DFT results

When intermetallic Hf₄IrPd (P4/mcc) is calculated with TM, the DOS near EF (about ±0.4 eV) is 1.110 states/eV per atom.

When intermetallic IrRhZnGa(110) surface (F4̄3m) (film 4.2 angstroms in thickness) is calculated with PBEsol, the DOS near EF (about ±0.2 eV) is 1.081 states/eV per atom.

When intermetallic Mg₃Y₃Rh₂Zn (P31m) is calculated with r²SCAN, the cell parameter a is 7.456 angstrom and the lattice constant c is 3.949 angstrom.

When intermetallic Sc₂ZrAl₆ (P6/mmm) is calculated with PBEsol, the softest optical mode frequency at q = 0 (negative if unstable) is 139.5 1/cm.

When the (100) surface of Cs3Rb2I5 (C2/m) (7.6 Å film) is calculated with GW (G₀W₀@r²SCAN) (remark: doubtful), the theoretical Eg^dir is 5.680 eV.

We ran HSE06 on intermetallic Pd₄Cu₅(110) surface (I4/mmm) (film 5.7 angstroms in thickness) (remark: doubtful: it includes the strain energy of another functional's geometry) and found that its γ_surf is 1.35 J/m^2.

When the (110) facet of tin telluride SnTe₃ (P4/nmm) (film 9.3 angstroms in thickness) is calculated with PBEsol, the average nearest-neighbor distance is 2.985 angstrom, the z_max − z_min of the slab's atomic positions is 6.189 angstrom and the smallest interatomic separation is 2.947 angstrom.

When Ba₃SiS₅ (P4̄3m) is calculated with HSE06, the median optical transition energy E_med is 7.584 eV.

When the yttrium nickel thallium germanide Y₂Ni₃TlGe₄ (P4̄m2) is calculated with HSE06, the DOS near EF (about ±0.4 eV) is 0.295 states/eV per atom.

We ran HSE06 on SrHN(110) surface (I4mm) (film 10.6 angstroms in thickness) and found that its z_max − z_min of the slab's atomic positions is 9.861 angstrom and its smallest interatomic separation is 1.029 angstrom.

We ran PBEsol on Cs₂IrFCl₅ (I4mm) and found that its c13 is 9.46 GPa, its c33 is 19.30 GPa, its c44 is 7.63 GPa, its highest spin magnetic moment among all atomic sites is 0.486 Bohr magnetons, its Poisson's ratio (Hill) is 0.279 and its longitudinal wave speed cL in a polycrystal is 2.104 km/s.

We ran LDA on intermetallic MgLaGa₂Al(100) surface (I4̄m2) (film 6.5 angstroms in thickness) and found that its DOS near EF (about ±0.2 eV) is 0.796 states/eV per atom.